Calculated properties

Within LDA, KP₃S₂ in P2₁/m is found to have an attenuation length at a wavelength of 30.4 nm from time-dependent DFT of 122.2 nm, an attenuation length at a wavelength of 58.4 nm from time-dependent DFT of 19.6 nm, a reflectivity at 30.4 nm (TDDFT) of 0.29 %, a reflectivity at 58.4 nm (TDDFT) of 5.0 % and a ratio of the absorption depth at 30.4 nm to that at 58.4 nm of 6.2.
potassium hexachloromolybdate(IV) in I4/mmm was studied in LDA, where its attenuation length at a wavelength of 30.4 nm from time-dependent DFT equals 60.9 nm, its attenuation length at a wavelength of 58.4 nm from time-dependent DFT equals 9.6 nm, its reflectivity at 30.4 nm (TDDFT) equals 0.34 %, its reflectivity at 58.4 nm (TDDFT) equals 7.8 % and its ratio of the absorption depth at 30.4 nm to that at 58.4 nm equals 6.4.
Within LDA, B₂CIr₂La in I4/mmm is found to have an attenuation length at a wavelength of 30.4 nm from time-dependent DFT of 19.5 nm, an attenuation length at a wavelength of 58.4 nm from time-dependent DFT of 6.4 nm, a reflectivity at 30.4 nm (TDDFT) of 1.81 % and a reflectivity at 58.4 nm (TDDFT) of 14.9 %.
Within LDA, BaMgS₄ in P4/nbm is found to have an attenuation length at a wavelength of 30.4 nm from time-dependent DFT of 139.6 nm, an attenuation length at a wavelength of 58.4 nm from time-dependent DFT of 10.1 nm, a reflectivity at 30.4 nm (TDDFT) of 0.38 %, a reflectivity at 58.4 nm (TDDFT) of 11.6 % and a ratio of the absorption depth at 30.4 nm to that at 58.4 nm of 13.9.
Within r2SCAN, CCr₂Ir₂ in R3̄m is found to have an attenuation length at a wavelength of 30.4 nm from time-dependent DFT of 17.0 nm, an attenuation length at a wavelength of 58.4 nm from time-dependent DFT of 3.9 nm, a reflectivity at 30.4 nm (TDDFT) of 1.51 % and a reflectivity at 58.4 nm (TDDFT) of 33.1 %.
AlBeRe₃Si₄ in Cm was studied in LDA, where its attenuation length at a wavelength of 30.4 nm from time-dependent DFT equals 72.4 nm, its attenuation length at a wavelength of 58.4 nm from time-dependent DFT equals 11.1 nm, its reflectivity at 30.4 nm (TDDFT) equals 0.35 % and its reflectivity at 58.4 nm (TDDFT) equals 41.5 %.
Within LDA, LiBaP in P63/mmc is found to have an attenuation length at a wavelength of 30.4 nm from time-dependent DFT of 93.8 nm, an attenuation length at a wavelength of 58.4 nm from time-dependent DFT of 10.7 nm, a reflectivity at 30.4 nm (TDDFT) of 0.29 %, a reflectivity at 58.4 nm (TDDFT) of 7.3 % and a ratio of the absorption depth at 30.4 nm to that at 58.4 nm of 8.8.
Within LDA, HTc₂ in P3̄1m is found to have an attenuation length at a wavelength of 30.4 nm from time-dependent DFT of 13.9 nm, an attenuation length at a wavelength of 58.4 nm from time-dependent DFT of 4.5 nm, a reflectivity at 30.4 nm (TDDFT) of 0.81 % and a reflectivity at 58.4 nm (TDDFT) of 34.7 %.